DFT results

According to TASK, defect complex V_O + 2 H near the heterointerface of an amorphous Al₂O₃ film on amorphous InGaZn₄O₇ (in the amorphous InGaZn₄O₇, 1.0 Å away from interface 1) (remark: one site in one model; the glass itself may hold the carrier; the passivant doesn't stay bonded at the defect; the same calculation in HSE06 missed its lab check) has an ε(+4/+2) − E_VBM, a-InGaZn₄O₇ of 1.38 eV.
According to HISS, defect complex of an oxygen vacancy and an added nitrogen atom near the a-HfO₂/a-InGaZn₄O₇ heterointerface (in the amorphous InGaZn₄O₇, 2.7 Å away from interface 1) (remark: one site in one model; includes a wider rearrangement of the stack; the same calculation in HSE06 missed its lab check) has an ε(+3/+2) − E_VBM, a-InGaZn₄O₇ of 1.95 eV and an ε(+2/0) − E_VBM, a-InGaZn₄O₇ of 2.32 eV.